Simulation summary

Task: estimate the the RPA on a second structure type (on r2SCAN's orbitals) result for LiBr (space group P6$_{3}$/mmc, #194).
Answer: relative energy of the rock-salt form by the RPA -9 meV per atom